Calculated properties

ZrYAs [I4/mmm] / HISS / mean density of states in a window of roughly ±0.2 eV centred on E_F 0.764 states/eV per atom
TaGeSb [P4/nmm], (100) surface, 5.6 Å film / r2SCAN+SOC / work function 4.7 eV
AlYGeO5 [Pbam], Sn-on-Al substitution (Sn_Al), 1 out of 4 / WC (remark: doubtful: it includes the strain energy of another functional's geometry) / energy of substitution 6.8 eV
Zn3Cd2O5 [Imm2], Cu-on-Zn substitution (Cu_Zn) (site 1 of 2), 1 out of 9 / HSE06 / energy of substitution 2.3 eV
(11-20)-oriented ZrHfB4 surface [P6/mmm], 4.7-Å-thick slab / HISS+SOC / calculated energy band gap 0.0 eV
MgLa2Y [I-4m2], (100) surface, 12.3 Å film / vdW-DF-cx / work function 2.2 eV
FePdNi4 [C2/m], (110) surface, 9.6 Å film / HSE06 / calculated energy band gap 0.0 eV
(11-20)-oriented TaLa2LiO6 surface [R-3], 5.7-Å-thick slab / HSE06 / electron affinity (EA) 1.7 eV
Pt2Ru3La8 [P-1], neutral Ru vacancy (V_Ru) (6-fold site), vs. pure elements, 26 atoms/cell / r2SCAN / formation enthalpy 0.6 eV
AgAu9Mg2 [P4/mmm], neutral Ag vacancy (V_Ag), vs. pure elements, 48 atoms/cell / r2SCAN / formation enthalpy 0.5 eV
NbS [P3m1], Re-on-Nb substitution (Re_Nb), 1 out of 18 / HSE06 (remark: doubtful: it includes the strain energy of another functional's geometry) / energy of substitution 3.0 eV
(001)-oriented SnTiS4 surface [P2_1/c], 6.1-Å-thick slab / LDA / E_surf 0.1 J m-2
cubic Mg2Ge, Ag-on-Mg substitution (Ag_Mg), 1 out of 16 / PBEsol+D3(BJ) (remark: doubtful: the moment doesn't fit the electron count, so bands are partly filled on this k-mesh) / net spin magnetization integrated over the cell 0.778 Bohr magnetons / largest local spin magnetic moment μ_spin 0.054 Bohr magnetons
ScY3Mg2 [P4/mmm], neutral antisite Y on the Sc sublattice (Y_Sc), 54-atom supercell / HSEsol / mean density of states in a window of roughly ±0.4 eV centred on E_F 0.994 states/eV per atom
CdPb2O2Cl2 [C2/m], 2D form, thickness 1 layer / HSE06 / calculated min. direct gap 4.235 eV
Ni3CuRu2W2 [Fmmm] / HSE06 / volume 13 Å^3/atom